Simulation summary

At the the Boltzmann equation for a metal (on r2SCAN's electron-phonon coupling, with PBEsol's spin-orbit correction) level, ThRhPd2 (P4/mmm) (spin-orbit: if heavy) shows a ρ_ph(300 K) from r2SCAN with any SOC correction of 13.10 μΩ cm, a lowest principal value of ρ_e-ph at 300 K from r2SCAN with any correction for spin-orbit interaction of 12.61 μΩ cm, a r2SCAN electrical resistivity anisotropy ratio (max/min, including any SOC correction) of 1.13, an electronic mean free path ℓ at T = 300 K from r²SCAN, with any spin–orbit coupling correction included of 15.2 nm, an electron mean free time in the Drude model at 300 K of 20.1 fs and a r2SCAN resistivity of a square wire of width 8 nm at 300 K, including any spin-orbit correction of 21.0 μΩ cm.